Compound, Space group, System, Functional, Remark, Result
cubic diamond (C), -, "boron-silicon pair (B_C–Si_C), charge +1, atom: C with 1 B at 1.53 Å and 3 C at 1.53 to 1.61 Å, 1.5 Å from the defect", r2SCAN ΔSCF, such values missed their lab check; one k-point can split like atoms by about 0.3 eV, initial-state C 1s binding-energy shift with respect to the pristine crystal 0.64 eV
"bare cubic TaN(100), distorted", -, "C atom (bonded to 3 H and N; C-N 1.45 Å) of intact adsorbed Sn(NMe2)4, coverage 0.65 per nm²", r2SCAN ΔSCF on r2SCAN+rVV10 geometries, "not checked against measurements; the thin slab distorts; the surface is metastable, as it has a lower form; the slab is probably too thin, so it may be 0.4 eV off; at best metastable, as a reacted form is lower", "ΔEB(C 1s), initial-state part (vs. C bound to 3 H and N in gas-phase Sn(NMe2)4, adsorbate-free surface WF added) 0.22 eV"
hydroxylated m-HfO2(-111) with terminal and bridging OH coverages of 2.3 and 2.3 nm⁻², -, "C atom (bonded to 3 H and C; one of 3 alike) of intact adsorbed dicobalt hexacarbonyl tert-butylacetylene, adsorbate coverage of 0.76 per nm²", r2SCAN ΔSCF on r2SCAN+rVV10 geometries, not checked against measurements, initial-state part of the C 1s shift (relative to C bonded to 3 H and C in gaseous CCTBA) 0.59 eV
bare hexagonal La2O3(0001), -, "C atom (in C5H7O2; bonded to 3 H and C; one of 2 alike) of reacted acetylacetone (enol) (split into C5H7O2 (on La) and H (on O)), coverage 0.83 per nm²", r2SCAN ΔSCF on r2SCAN+rVV10 geometries, not checked against measurements; other products may be lower, "initial-state part of the C 1s shift (relative to C bonded to 3 H and C in gaseous Hacac, a mean over 2 such atoms) 0.06 eV"
monoclinic ZrO2, P21/c, "C on O's site next to Y on Zr's site, charge -1, on the O site with 4 Zr at 2.15 to 2.27 Å, atom: C with 1 O at 1.57 Å, 3 Zr at 2.09 to 2.32 Å and 1 Y at 2.44 Å, part of the defect", r2SCAN ΔSCF, such values missed their lab check, initial-state contribution to the C 1s core-level shift relative to interstitial C in charge state +4 -8.31 eV
bare TiN(100), -, "C atom (bonded to H, N and 2 C; one of 2 alike) of intact adsorbed SiH3(NiPr2), coverage 0.86 per nm²", r2SCAN ΔSCF on r2SCAN+rVV10 geometries, not checked against measurements, "initial-state part of the C 1s shift (relative to C bonded to H, N and 2 C in gaseous SiH3(NiPr2), after adding the adsorbate-free surface's work function) -0.22 eV"
"dimerized Si(100) (2×1) fully covered by OH/H pairs, one per dimer, with the OH groups in line along one side of the row", -, "C atom (in a molecule with no bond to the surface; bonded to O and 2 C) of intact adsorbed acetone, adsorbate coverage of 0.85 per nm²", r2SCAN ΔSCF on r2SCAN+rVV10 geometries, "not checked against measurements; the surface is metastable, as it has a lower form; at best metastable, as a reacted form is lower", initial-state part of the C 1s shift (relative to C bonded to O and 2 C in gaseous acetone) 1.54 eV
4H-SiC, -, "gallium-gallium pair (Ga_Si–Ga_Si), 4H polytype, charge 0, on the Si site with 4 C at 1.89 to 1.90 Å, atom: C with 3 Si at 1.85 to 1.86 Å and 1 Ga at 1.98 Å, 2.0 Å from the defect", r2SCAN ΔSCF, such values missed their lab check; the ground state's spin is unsure, "initial-state term of ΔEB(C 1s) (defective minus perfect crystal, same site) -0.32 eV"